Computed values

According to LAK on r2SCAN geometries, an O atom (neighbours Zn at 1.90 Å (which has 3 O), Zn at 1.93 Å (3 O), Zn at 1.99 Å (4 O), Zn at 2.08 Å (4 O); H at 2.29 Å; 1.85 Å from the defect) at an O vacancy holding one H (charge 0; as H on metal; the missing O was bonded to 1 Ga and 3 Zn; nearest metals Zn at 1.6 Å, Zn at 1.7 Å, Zn at 1.8 Å, Zn at 3.5 Å and Zn at 3.5 Å) in a-In–Ga–Zn–O with cation ratio In:Ga:Zn = 1:3:6 (remark: not checked against measurements; a learned potential made the glass; this form is never the stable one in HSE06) has an A$_{iso}$(¹⁷O) of -48.2 MHz, a principal ¹⁷O HFCC (smallest in magnitude) of -29.3 MHz, an intermediate-magnitude principal component of the oxygen-17 hyperfine interaction of -29.7 MHz and a principal value of A(¹⁷O) with the largest magnitude of -85.6 MHz.

At the r²SCAN level, an O vacancy near the interface of amorphous HfO2 on amorphous InGaZn4O7 (6.6 Å into the amorphous InGaZn4O7 from interface 2, total charge +2, reaction: H in the O vacancy + H on a nearby anion → the vacancy + H2) (remark: one path at one site in one model; not checked against measurements) shows an activation barrier in the forward direction of 1.65 eV, an activation energy of the reverse reaction of 0.90 eV and a total-energy change from initial to final state of 0.74 eV.

At the rev-vdW-DF2 level, AlF* on Rh(211) shows a smallest bond length between Al of the adsorbate and Rh of the surface of 2.54 angstrom and a r(Al–F) within the adsorbate of 1.67 angstrom.

At the rev-vdW-DF2//r2SCAN+rVV10 level, SiMe3(NMe2) adsorbed on Si0.5Ge0.5(100)-(2×1), with one H on each dimer atom (molecular adsorption, coverage 0.82 nm⁻²) (remark: not checked against measurements; one random arrangement of the alloy) shows a ΔE$_{ads}$ (negative means binding) of -0.46 eV.

At the r²SCAN level, an unsupported (100) film with a thickness of 0.71 nm, made of CoSi$_2$ (Fm-3m, cubic) (5 atomic planes, Si termination on each side, ordered O adsorption on the top surface at 7.1 atoms nm⁻², [011] transport at 300 K) (remark: not checked against measurements) shows a ballistic conductance per width G/W at -0.2 eV relative to the Fermi level of 6.25 G₀/nm, a ballistic conductance per width G/W at -0.1 eV relative to the Fermi level of 6.32 G₀/nm, a ballistic conductance per width G/W at +0.1 eV relative to the Fermi level of 5.75 G₀/nm and a ballistic conductance per width G/W at +0.2 eV relative to the Fermi level of 5.59 G₀/nm.

According to transition-state theory on r2SCAN+rVV10, the reaction Si-O + HBr → Si-Br + H-O of one molecule with one Si-O bond in amorphous carbon-doped silicon oxide (SiCOH) with a methyl/Si molar ratio of unity (represented by Si$_{22}$C$_{22}$O$_{33}$H$_{66}$) (one representative site, d(Si–O) = 1.63 Å, ∠Si–O–Si = 133°, attacked Si bound to 3 O + 1 C, leaving O to 2 Si) (remark: not checked against measurements; the glass is a bond-switching model; may be several orders of magnitude too high; rough, as the saddle's unstable mode wasn't resolved; no tunnelling or back reaction) has a log₁₀ of the elementary-step rate constant in s⁻¹ once the molecule has reached the bond, at 25 °C of -9.5 and a log10(r/s⁻¹) for the per-bond rate r at 25 °C and an equilibrium gas pressure of 1 bar of -17.6.

At the DD-PBE0 level, F on O's site in amorphous In-Ga-Zn oxide (In:Ga:Zn = 1:2:1) (at an O site originally bonded to Ga at 1.83 Å, Zn at 1.91 Å, Ga at 1.97 Å) (remark: a learned potential made the glass; not checked against measurements; one site in one model; may include the glass's own relaxation; the ion has left its site, so it's more like an interstitial near a neutral vacancy) shows a (-/+) charge transition level below the CBM of 0.00 eV.

According to PBE0-D3(BJ)//ωB97X-D3(BJ), the gas-phase dissociation SiMe2Br → SiMe2 + Br (remark: not checked against measurements) has a bond dissociation energy at 0 K of 3.31 eV.

At the rev-vdW-DF2//r2SCAN+rVV10 level, EtOH adsorbed on hydroxylated monoclinic HfO2(-111), with 2.3 terminal OH, 2.3 bridging OH and 2.3 H2O per nm² (molecular adsorption, coverage 0.76 nm⁻²) (remark: not checked against measurements) shows a ΔE$_{ads}$ (negative means binding) of -1.08 eV.

According to r2SCAN+rVV10//rev-vdW-DF2, the decomposition of adsorbed RuF to Ru and F adatoms on Ru(0001) precovered with 11.8 × 10¹⁴ O atoms/cm² (surface cell area 1.02 nm²) (remark: the same calculation in rev-vdW-DF2 missed its lab check on clean surfaces' barriers; the products may have a lower form, or attract) has an activation energy of the reverse reaction from the separately adsorbed products of 0.10 eV.

According to HSE06 + transition-state theory with r2SCAN prefactors, a-In-Ga-Zn-O (In:Ga:Zn = 1:4:1) containing an H_i defect (mean over samples) (remark: a learned potential made the glass; the activation energy is too high, to judge by measurements) has a log10(D [cm²/s]) (q = +1, T = 100 °C) of -20.1, a log10(D [cm²/s]) (q = +1, T = 200 °C) of -16.1, a log10(D [cm²/s]) (q = +1, T = 300 °C) of -13.6 and a log10(D [cm²/s]) (q = +1, T = 400 °C) of -11.8.

According to r²SCAN, an In atom (bonded to 6 O; 2.85 Å from the defect) at interstitial H (charge -1; as a hydroxyl; nearest metals Ga at 2.3 Å, Ga at 2.5 Å, In at 2.7 Å, In at 2.9 Å and Ga at 2.9 Å) in amorphous phase of InGaZnO$_4$ (3 K/ps quench) (remark: such values missed their lab check, which had only other elements; a learned potential made the glass; it may ionize in a larger cell; metals trap two of the electrons, and in HSE06 such forms are almost never as stable as charge +1; includes a lasting rearrangement of the glass; the sign means little, as η is near 1) has a ¹¹⁵In nuclear quadrupole coupling constant (C_Q) of 212 MHz and a quadrupolar asymmetry parameter η$_Q$ of 0.99.